{"formula": "K5NaLiAl3Ge2O12", "sg": "P1", "xc": "r2SCAN", "density ρ [g/cm3]": 3.11, "cohesive energy per atom [eV/atom]": 4.85}
{"formula": "defect chalcopyrite ZnIn₂Te₄", "xc": "r2SCAN+rVV10", "total magnetic moment per atom [μ_B/atom]": 0.00}
{"formula": "(0 0 1)-oriented BaIrTe₂ surface", "sg": "P4/nmm", "xc": "PBEsol", "surface energy per unit area [J/m^2]": 0.14}
{"formula": "AgMo3O10", "sg": "P2/c", "xc": "r2SCAN+U", "calculated band gap [eV]": 0.78}
{"formula": "Mg₃Mn₂Ti₅N₁₀", "sg": "P1̄", "xc": "r2SCAN", "total magnetic moment per atom [μ_B/atom]": 0.00}
{"formula": "MgAl₂₈O₄₂", "sg": "P3", "xc": "PBE0", "calculated smallest valence-to-conduction band separation at the same k-point [eV]": 5.20, "density ρ [g/cm3]": 3.87, "ΔE vs. competing phases [meV per atom]": 37}
{"formula": "(0001)-oriented Ni₂V₂O₇ surface", "sg": "P3̄", "case": "against: GaN", "xc": "band alignment (HSE06, as a correction to r2SCAN+rVV10)", "ΔEc relative to GaN (HSE06) [eV]": -4.14, "Ev(GaN) − Ev at the HSE06 level [eV]": 3.35, "HSE06 limiting barrier height for carriers from GaN [eV]": -4.14}
{"formula": "Al₂Ge₅O₁₃", "sg": "C2/c", "case": "gap: G0W0, wavelength: 589, thickness: 500", "xc": "an independent-particle absorption spectrum (r2SCAN+rVV10, shifted to G0W0's gap)", "calculated energy of the absorption threshold above the fundamental gap [eV]": 0.07, "refractive index n (λ = 589 nm)": 1.85, "birefringence value (Δn) at λ = 589 nm": 0.044}